Calculations on the band of the C-C stretch of CH3 bonded to C (mixed with the N-C stretch of CH2 bonded to C and N; rock of CH3 bonded to C; the lower in wavenumber of 2 such; one mode per cell) at the reacting site before the step O-Hf(NEtMe)(OH)2* + H2O → O-Hf(OH)3* + HNEtMe (earlier: Hf(NEtMe)4 binds at O-H and loses NEtMe as HNEtMe, then H2O replaces the grafted group's NEtMe with OH, releasing HNEtMe (twice)) on alpha-cristobalite SiO2 (101) surface carrying 4.9 × 10¹⁴ single silanols/cm² (cell covering 1.6 square nanometres) with r2SCAN+rVV10 (remark: not checked against measurements) yield a per-cell infrared absorption intensity for light polarized normal to the surface of 23 km/mol.